crystal  symmetry  theory  isochoric specific heat at 298 K [J/(g K)]
K2VO2(PO4)  No. 14  r2SCAN  0.700
K2NaInAs2 (potassium sodium indium arsenide)  No. 72  r2SCAN+rVV10  0.395